Calculated properties

HSE06 hybrid DFT run on Bi2 Ca1 O4 [#166], in the SrBi2O4 lattice finished: theoretical minimum direct energy gap = 3.623 eV
GGA-PBEsol run on Ga1 Nb1 [#63], (010) in-plane biaxial strain of -1% (remark: without LO-TO splitting) finished: maximum zone-center phonon frequency (no LO-TO splitting) = 313 cm^-1